1. GeSiO4 [Cmmm], +1% axial strain in the [010] direction: revPBE calculated band gap 3.07 eV
2. Ca3SiSe [P3m1]: PBE calculated band gap 0.82 eV
3. BaSrHf2O6 [Cmmm], +0.75% uniaxial strain along [100]: HSE06@PBE calculated band gap 5.36 eV
4. antimony trisulfide, sheet: SCAN calculated band gap 0.89 eV